First-principles data

| Compound | Symmetry | Case | Functional | Result |
|---|---|---|---|---|
| CuAu-ordered Ga2SbAs | P-4m2 | - | DFT-LDA | average volume per atom 24.9 A^3/atom |
| MoAl5 | C2/c, No. 15 | Ge substitutional on Al (Ge_Al) (next to 10 Al and 2 Mo), 1 out of 30 | r2SCAN meta-GGA | substitutional energy 0.91 eV |
| In2AlP2Sb | Imm2, No. 44 | - | PBE0@PBE | calculated direct gap Eg,dir 1.666 eV |
| Ti4Si3Ge | Fmmm, No. 69 | - | r2SCAN meta-GGA | density of states within about 0.4 eV of the Fermi energy 0.565 states/eV per atom |